Computed values

UCo2Si2 (I4/mmm, #139) | r2SCAN meta-GGA | average volume per atom: 14.8 Å3/atom